Calculated properties

At the HSE06 level, the (Te_P + H_i) complex in Ga1 P1 (charge +1, spin 1/2, about Cs symmetry, nucleus: H with 1 P at 1.50 Å, part of the defect, 4.13 Å from the atom with the most spin) (remark: this charge is never the stable one) shows an isotropic hyperfine constant a of the ¹H nucleus of 402 MHz, an axial component b of the ¹H hyperfine tensor (with A∥ = a + 2b) of 0.76 MHz, a Voronoi spin population of the atom of 0.203 electrons, a s-projected spin magnetization within the atom's PAW sphere of 0.103 electrons and a spin-up minus spin-down p occupation in the atom's PAW sphere of -0.001 electrons.
At the DD-PBE0 on HSE06 geometries level, N on O's site next to interstitial H in hexagonal La2O3 (P-3m1) (charge +1, spin 1/2, on the O site with 6 La at a mean 2.73 Å, about C1 symmetry, nucleus: H with 1 N at 1.03 Å and 3 La at 2.47 to 2.52 Å, part of the defect, 1.03 Å from the atom with the most spin) (remark: this charge is never the stable one) shows an isotropic hyperfine constant a of the ¹H nucleus of -46.7 MHz, an axial component b of the ¹H hyperfine tensor (with A∥ = a + 2b) of 25.7 MHz and a Voronoi spin population of the atom of 0.059 electrons.
According to PBEsol on HSE06 geometries, the (La_Al + H_i) complex in α-Al2O3 (R-3c) (charge 0, spin 1/2, about C1 symmetry, nucleus: H with 2 Al at 1.90 to 2.02 Å, 6 O at 1.97 to 2.15 Å and 1 La at 2.82 Å, part of the defect and with the most spin) (remark: this charge is never the stable one) has an isotropic hyperfine constant a of the ¹H nucleus of 1260 MHz, an axial component b of the ¹H hyperfine tensor (with A∥ = a + 2b) of 7.12 MHz and a Voronoi spin population of the atom of 0.608 electrons.
According to PBEsol on HSE06 geometries, the (La_Zr + H_i) complex in zircon (ZrSiO4) (charge -1, spin 1/2, about C1 symmetry, nucleus: H with 1 O at 0.99 Å, part of the defect, 2.61 Å from the atom with the most spin) (remark: this charge is never the stable one) has an isotropic hyperfine constant a of the ¹H nucleus of 9.40 MHz, an axial component b of the ¹H hyperfine tensor (with A∥ = a + 2b) of 2.94 MHz and a Voronoi spin population of the atom of 0.014 electrons.
According to DD-PBE0 on HSE06 geometries, the (S_O + H_i) complex in alpha-quartz SiO2 (charge 0, spin 1/2, about C1 symmetry, nucleus: H with 1 S at 2.21 Å, 3 O at 2.40 to 2.48 Å and 1 Si at 2.53 Å, part of the defect and with the most spin) (remark: this charge is never the stable one) has an isotropic hyperfine constant a of the ¹H nucleus of 1305 MHz, an axial component b of the ¹H hyperfine tensor (with A∥ = a + 2b) of -3.83 MHz and a Voronoi spin population of the atom of 0.738 electrons.
According to HSE06, Sc on Hf's site next to interstitial H in HfZrO4 (Pc) (polar orthorhombic phase, Hf and Zr in alternate (001) planes, charge +1, spin 1/2, about C1 symmetry, nucleus: H with 1 O at 0.98 Å, 1 Sc at 2.28 Å and 1 Zr at 2.49 Å, part of the defect, 3.14 Å from the atom with the most spin) has an isotropic hyperfine constant a of the ¹H nucleus of -0.24 MHz, an axial component b of the ¹H hyperfine tensor (with A∥ = a + 2b) of 1.97 MHz and a Voronoi spin population of the atom of 0.000 electrons.
According to r²SCAN on HSE06 geometries, the (Zr_Al + H_i) complex in Al1 N1 (charge -1, spin 1/2, about Cs symmetry, nucleus: H with 2 Al at 1.77 to 1.78 Å and 1 Zr at 1.85 Å, part of the defect, 1.85 Å from the atom with the most spin) has an isotropic hyperfine constant a of the ¹H nucleus of -15.5 MHz, an axial component b of the ¹H hyperfine tensor (with A∥ = a + 2b) of -5.51 MHz and a Voronoi spin population of the atom of 0.066 electrons.
According to DD-PBE0 on HSE06 geometries, N on O's site next to interstitial H in MgO (Fm-3m) (charge +1, spin 1/2, about Cs symmetry, nucleus: H with 1 N at 1.02 Å and 3 Mg at 1.89 to 1.94 Å, part of the defect, 1.02 Å from the atom with the most spin) has an isotropic hyperfine constant a of the ¹H nucleus of -48.6 MHz, an axial component b of the ¹H hyperfine tensor (with A∥ = a + 2b) of 25.4 MHz and a Voronoi spin population of the atom of 0.048 electrons.
At the HSE06 level, the (La_Zr + H_i) complex in monoclinic ZrO2 (P2_1/c) (charge +1, spin 1/2, about C1 symmetry, nucleus: H with 1 O at 0.98 Å, 1 Zr at 2.34 Å and 1 La at 2.86 Å, part of the defect, 3.98 Å from the atom with the most spin) (remark: a lower, rearranged state exists) shows an isotropic hyperfine constant a of the ¹H nucleus of -0.02 MHz, an axial component b of the ¹H hyperfine tensor (with A∥ = a + 2b) of 0.86 MHz and a Voronoi spin population of the atom of 0.000 electrons.
At the PBEsol on HSE06 geometries level, the (Ti_Ga + H_i) complex in monoclinic Ga2O3 (charge +1, spin 1/2, on the Ga site with 6 O at a mean 2.00 Å, about C1 symmetry, nucleus: H with 1 O at 0.98 Å, part of the defect, 2.86 Å from the atom with the most spin) shows an isotropic hyperfine constant a of the ¹H nucleus of 0.13 MHz, an axial component b of the ¹H hyperfine tensor (with A∥ = a + 2b) of 2.78 MHz and a Voronoi spin population of the atom of 0.002 electrons.